DFT results

Calculations on an AuIn2(100) slab (P4/nmm) (film thickness 5.3 Å) with GGA-PBE yield a near-Fermi-level density of states (DOS, window half-width ≈ 0.2 eV) of 0.407 states/eV per atom.
Calculations on NiH (Fm-3m) with DFT-LDA yield a near-Fermi-level density of states (DOS, window half-width ≈ 0.2 eV) of 0.392 states/eV per atom and an average vF of 4.295 10⁵ m/s.